Formula  Case  Functional  Net spin on the atom (in its Voronoi cell) [electrons]  Net s spin on the atom (in its PAW sphere) [electrons]  Net p spin on the atom (in its PAW sphere) [electrons]  Net d spin on the atom (in its PAW sphere) [electrons]
4H-silicon carbide  substitutional chromium on the silicon site (Cr_{Si}), 4H polytype, charge -1, spin 3/2, on the quasi-cubic site of Si, about Cs symmetry, nucleus: Si with 4 C at 1.86 to 1.90 Å, 3.05 Å from the atom with the most spin, mean of 2 alike  HSE06 hybrid DFT  0.005  0.003  0.004  -0.001